CaF2 (Pnma, no. 62); GGA-PBEsol; arithmetic mean of the Voigt and Reuss shear moduli: 32.55 GPa; isotropic Young's modulus in the Voigt–Reuss–Hill (VRH) scheme: 85.98 GPa; Poisson's ratio (Voigt–Reuss–Hill average): 0.321; polycrystalline longitudinal elastic wave velocity vl: 5.902 km s⁻¹; isotropic aggregate VS: 3.033 km s⁻¹ [measured: CaF2 (Fm-3m): Young's modulus = 98.6 GPa; CaF2 (cubic, Fm-3m): shear modulus = 42 GPa (293 K, polycrystal average from single-crystal data); CaF2 (fluorite, Fm-3m): Poisson's ratio = 0.29 (isotropic polycrystal average), longitudinal speed of sound = 6.66 km/s (polycrystal), transverse speed of sound = 3.664 km/s (298 K, Hill average of single-crystal constants, pulse ultrasonic)]
Sn4PtIr (P4/mmm, no. 123); PET-OMat-S (machine-learned potential); arithmetic mean of the Voigt and Reuss shear moduli: 24.83 GPa; isotropic Young's modulus in the Voigt–Reuss–Hill (VRH) scheme: 68.54 GPa; C11: 126.8 GPa; C12: 86.18 GPa; C13: 73.66 GPa; C33: 137.3 GPa
ordered Mg0.4Cd0.2Zn0.4Te (I-4m2, no. 119); PET-MAD-S 1.6 (machine-learned potential); arithmetic mean of the Voigt and Reuss shear moduli: 16.99 GPa; isotropic Young's modulus in the Voigt–Reuss–Hill (VRH) scheme: 44.64 GPa; C11: 67.28 GPa; C12: 18.89 GPa; C13: 32.74 GPa; C33: 56.61 GPa
AlLaSeS (Pm, no. 6); PET-MAD-S 1.6+D3(BJ) (machine-learned potential); arithmetic mean of the Voigt and Reuss shear moduli: 38.27 GPa; isotropic Young's modulus in the Voigt–Reuss–Hill (VRH) scheme: 94.40 GPa; highest Γ-point phonon frequency of the simulation cell: 388.8 cm-1; Poisson's ratio (Voigt–Reuss–Hill average): 0.233; polycrystalline longitudinal elastic wave velocity vl: 4.694 km s⁻¹; isotropic aggregate VS: 2.768 km s⁻¹
BiIn2Se (R-3m, no. 166); PET-OMat-S (machine-learned potential); arithmetic mean of the Voigt and Reuss shear moduli: 8.79 GPa; isotropic Young's modulus in the Voigt–Reuss–Hill (VRH) scheme: 24.70 GPa; C11: 57.06 GPa; C12: 35.80 GPa; C13: 37.45 GPa; C33: 56.22 GPa
Al2Sr3O6 (I4/mmm, no. 139); PET-MAD-S 1.6+D3(BJ) (machine-learned potential); arithmetic mean of the Voigt and Reuss shear moduli: 78.01 GPa; isotropic Young's modulus in the Voigt–Reuss–Hill (VRH) scheme: 195.2 GPa; C11: 208.3 GPa; C12: 139.2 GPa; C13: 61.32 GPa; C33: 239.4 GPa
Rb2CuAuO4 (Amm2); GGA-PBEsol; arithmetic mean of the Voigt and Reuss shear moduli: 14.03 GPa; isotropic Young's modulus in the Voigt–Reuss–Hill (VRH) scheme: 36.92 GPa; highest Γ-point phonon frequency of the simulation cell: 632.4 cm-1; alloy formation enthalpy from the Cmcm parent compounds RbCuO2 and RbAuO2: 11.00 meV atom⁻¹; Poisson's ratio (Voigt–Reuss–Hill average): 0.316; polycrystalline longitudinal elastic wave velocity vl: 3.227 km s⁻¹
RhSc3Y3Si2 (P-62m, no. 189); PET-MAD-S 1.6 (machine-learned potential); arithmetic mean of the Voigt and Reuss shear moduli: 38.74 GPa; isotropic Young's modulus in the Voigt–Reuss–Hill (VRH) scheme: 98.70 GPa; C11: 116.8 GPa; C12: 42.76 GPa; C13: 56.76 GPa; C33: 109.3 GPa
SrCaNCl (R-3m); GGA-PBEsol; arithmetic mean of the Voigt and Reuss shear moduli: 35.74 GPa; isotropic Young's modulus in the Voigt–Reuss–Hill (VRH) scheme: 88.97 GPa; energy relative to the P63mc phase: -4.39 meV atom⁻¹; Poisson's ratio (Voigt–Reuss–Hill average): 0.245; polycrystalline longitudinal elastic wave velocity vl: 5.407 km s⁻¹
Bi3SbO2S4 (Cm, no. 8); MACE-MPA-0+D3(BJ) (machine-learned potential); arithmetic mean of the Voigt and Reuss shear moduli: 17.15 GPa; isotropic Young's modulus in the Voigt–Reuss–Hill (VRH) scheme: 45.60 GPa; Poisson's ratio (Voigt–Reuss–Hill average): 0.330; polycrystalline longitudinal elastic wave velocity vl: 3.139 km s⁻¹; isotropic aggregate VS: 1.582 km s⁻¹; Debye characteristic temperature from elastic data: 188.4 K
GaRh2CaGe (I4mm, no. 107); PET-OMat-S (machine-learned potential); arithmetic mean of the Voigt and Reuss shear moduli: 43.89 GPa; isotropic Young's modulus in the Voigt–Reuss–Hill (VRH) scheme: 114.0 GPa; C11: 150.4 GPa; C12: 62.43 GPa; C13: 70.68 GPa; C33: 138.5 GPa
CaLuLiS3 (C2/m); PET-MAD-S 1.6 (machine-learned potential); arithmetic mean of the Voigt and Reuss shear moduli: 37.48 GPa; isotropic Young's modulus in the Voigt–Reuss–Hill (VRH) scheme: 93.61 GPa; Poisson's ratio (Voigt–Reuss–Hill average): 0.249; polycrystalline longitudinal elastic wave velocity vl: 5.109 km s⁻¹; isotropic aggregate VS: 2.955 km s⁻¹; Debye characteristic temperature from elastic data: 356.7 K
InRbAsH (P3m1, no. 156); PET-OMat-S (machine-learned potential); arithmetic mean of the Voigt and Reuss shear moduli: 16.55 GPa; isotropic Young's modulus in the Voigt–Reuss–Hill (VRH) scheme: 40.86 GPa; C11: 63.50 GPa; C12: 19.87 GPa; C13: 12.35 GPa; C33: 30.99 GPa
Co2Zn2Ge (P-3m1); SevenNet-0 (machine-learned potential); arithmetic mean of the Voigt and Reuss shear moduli: 38.32 GPa; isotropic Young's modulus in the Voigt–Reuss–Hill (VRH) scheme: 103.0 GPa; C11: 171.9 GPa; C12: 101.1 GPa; C13: 66.89 GPa; C33: 176.2 GPa
BiIr2SbP2 (P21, no. 4); PET-OMat-S (machine-learned potential); arithmetic mean of the Voigt and Reuss shear moduli: 80.34 GPa; isotropic Young's modulus in the Voigt–Reuss–Hill (VRH) scheme: 201.9 GPa; highest Γ-point phonon frequency of the simulation cell: 461.4 cm-1; alloy formation enthalpy from the P21/c parent compounds IrSbP and IrBiP: 9.394 meV atom⁻¹; Poisson's ratio (Voigt–Reuss–Hill average): 0.257; polycrystalline longitudinal elastic wave velocity vl: 4.730 km s⁻¹
ordered Ba0.75Sr0.25Sn2 (Pmn21, no. 31); r²SCAN; arithmetic mean of the Voigt and Reuss shear moduli: 16.00 GPa; isotropic Young's modulus in the Voigt–Reuss–Hill (VRH) scheme: 39.83 GPa; highest Γ-point phonon frequency of the simulation cell: 195.2 cm-1; alloy formation enthalpy from the Pnma parent compounds BaSn2 and SrSn2: -5.590 meV atom⁻¹; Poisson's ratio (Voigt–Reuss–Hill average): 0.245; polycrystalline longitudinal elastic wave velocity vl: 2.925 km s⁻¹